First-principles data

compound	symmetry	system	functional	remark	result
RuNiCu2Al4	Cmmm	-	DFT-PBE	-	D(E) averaged from about 0.4 eV below to about 0.4 eV above EF 0.390 states/eV per atom; isotropic shear modulus μ (Hill approximation) 67.35 GPa; Hill-averaged Young's modulus 176.0 GPa
SrCaTi₂O₆ (1 0 0)	I-42m	film thickness 10.9 Å	DFT-r2SCAN	-	E_vac − E_VBM 6.52 eV
YInScAlN₄	Cm	-	HSEsol	-	theoretical energy band gap 2.71 eV
Ir₂Pd₃	Immm	-	DFT-PBEsol	-	atomic volume 14.3 Å^3/atom
ZnSnPAs	Cc	-	PET-OMAD-S (machine-learned potential)	-	bulk modulus B 64 GPa
roquesite (CuInS₂)	-	scandium substitutional on indium (ScIn), 1-in-8 replacement	DFT-PBEsol	-	theoretical energy gap between occupied and unoccupied states 0.100 eV
cubic Laves phase ZrZn₂	-	neutral missing zirconium atom (VZr), supercell of 24 atoms	DFT-PBE	doubtful	D(E) averaged from about 0.4 eV below to about 0.4 eV above EF 0.783 states/eV per atom
Ag₂CuSn	P2₁/m	-	DFT-PBEsol	-	separation of the closest pair of atoms 2.693 angstrom
WMoSSe3	Pmn21	sheet, 4 layers	PBE+D3(BJ)	doubtful	E_vac − E_VBM 4.18 eV
WMoS₂Se₂	P-6m2	arsenic substitutional on selenium (AsSe), 1-in-8 replacement	rev-vdW-DF2	-	substitution energy 1.58 eV
Ag3Br2I	I4/mmm	-	DFT-PBEsol	without LO-TO splitting	highest Γ-point phonon frequency 127 cm⁻¹
ordered Hf₀.₂Zr₀.₈O₂	I4/m	vanadium substitutional on hafnium, 1-in-4 replacement	WC	doubtful	theoretical widest DOS gap near the Fermi level EF 1.404 eV